Computed values

formula & case & functional & remark & adsorption energy (negative if bound) [eV] \\
\hline
WOCl4 adsorbed on bare Mo(110) & coverage 0.89 per nm², intact & r2SCAN+rVV10 & this method missed its lab check; partly dissociated, with a bond stretched by over 18%; at best metastable, as a reacted form is lower in r2SCAN+rVV10 & -5.50 \\